TaSi2 (P6222), Ga_Ta at the (0001) stacking fault, R = 1/6[2-1-10] / r2SCAN meta-GGA / Bader charge of Ga at the site nearest the fault plane: 0.24 e / shortest interatomic distance from Ga at the site adjacent to the fault plane (closest site): 2.524 Å / Bader charge of Ga far from the fault: 0.34 e / nearest-neighbor distance of Ga far from the fault: 2.542 Å / relaxation volume Ω_rel in the bulk-like region distant from the fault: 2.3 Å3
removal of one neutral chlorine atom from gaseous TiCl4⁻ to leave TiCl3⁻ / ωB97M-V//ωB97X-D3(BJ) (remark: not checked against measurements; unsure, as CCSD(T) disagrees) / E_diss at 0 K: 4.54 eV